We ran MACE-MPA-0 (machine-learned potential) on Al2BAs3 (space group P3m1) ((0001)-plane biaxial strain: +1%) and found that its energy relative to the unstrained cell is 1.985 meV/atom and its mean in-plane stress, positive in tension is 1.549 GPa.